Computed values

Crystal  Case  Functional  Remark  Result
V_O with NH added, near the amorphous HfO2/amorphous InGaZn4O7 interface  depth in a-InGaZn4O7 = 0.6 Å, relative to interface 1  HISS  one site in one model; a metastable level in HSE06; the glass itself may hold the carrier; the passivant doesn't stay bonded at the defect; includes a wider rearrangement of the stack; the same calculation in HSE06 missed its lab check  thermodynamic transition level ε(+4/+3) relative to the valence band maximum of amorphous InGaZn4O7 3.35 eV
Sn on Zn's site near the interface of amorphous Al2O3 on amorphous InGaZn4O7  2.7 Å into the amorphous InGaZn4O7 from interface 2, at a site bonded to 4 O  r2SCAN  one site in one model; one charge is only metastable; the glass itself may hold the carrier; not converged with the cell's size; the same calculation in HSE06 missed its lab check  thermodynamic transition level ε(+2/0) relative to the valence band maximum of amorphous InGaZn4O7 1.41 eV